When GaAl2N2P (P21) is calculated with PET-OMat-S (machine-learned potential), the wavenumber of the lowest-lying optical phonon at the Brillouin zone centre (negative if imaginary) is 139.8 1/cm.